At the HSE06-D3(BJ) on r²SCAN+rVV10 geometries level, a parallel bilayer of Bi2SeTe2 in AbCaB BcAbC stacking (sites lettered from the bottom, anions in capitals) (remark: not checked against measurements; sensitive to the layer spacing, which this method didn't relax) shows an energy relative to AbCaB CaBcA stacking of 230.97 meV per unit cell.
At the DFT (LDA) level, a parallel bilayer of Bi2Te3 midway between AbCaB CaBcA and AbCaB AbCaB stacking (sites lettered from the bottom, anions in capitals) (remark: not checked against measurements) shows an energy relative to AbCaB CaBcA stacking of 85.79 meV per unit cell and a vdW gap d_vdW (atomic plane to atomic plane) of 2.921 Å.